First-principles data

Q: What does BLYP give for VRu3 (space group No. 194) (remark: doubtful: it includes the strain energy of another functional's geometry)?
A: The heat of formation is -0.09 eV atom⁻¹.

Q: What does rev-vdW-DF2 give for an atomically thin sheet of Ge2SeTe (space group No. 26) (1-layer)?
A: The conduction band minimum below the vacuum level is 3.66 eV.

Q: What does r²SCAN+rVV10 give for a neutral Ge interstitial in PbGe2Br6 (space group R-3m) (36-atom cell, from the pure elements)?
A: The formation enthalpy is 2.43 eV.

Q: What does PBEsol+D3(BJ) give for Al5P3As2 (010) (space group No. 8) (t_film = 7.8 Å)?
A: The E_vac − E_VBM is 5.59 eV.

Task: estimate the r2SCAN result for the (11-20) surface of InAl2 (space group P-3m1) (6.0 Å film).
Answer: work function Φ 4.20 eV

Q: What does r²SCAN+rVV10 give for Mo substituting for Si (site 3 of 3) in 6H-SiC (space group P63mc) (1 in 24)?
A: The total magnetization of the cell is 2 Bohr magnetons and the maximum local spin moment is 1.109 Bohr magnetons.

Task: estimate the PBEsol+SOC result for Ti on the W site (TiW) in wolframite nickel tungstate (site fraction 1/4) (remark: not the ground state).
Answer: total magnetization of the cell 6.002 Bohr magnetons, maximum local spin moment 1.338 Bohr magnetons and largest orbital moment magnitude on any atom 0.129 Bohr magnetons

Task: estimate the HSEsol+SOC result for BaRhCu2 (11-20) (space group No. 160) (t_film = 8.6 Å).
Answer: DOS within ~0.2 eV of EF 0.372 states/eV per atom